First-principles data

Rh (fcc) sigma-3 (111)[1-10] symmetric tilt grain boundary containing S (solute coverage of one atom per 0.75 nm²) was studied in DFT-r2SCAN (remark: this method missed its lab check), where its E_seg,min (from a bulk Rh substitutional site, negative if bound) equals -0.08 eV.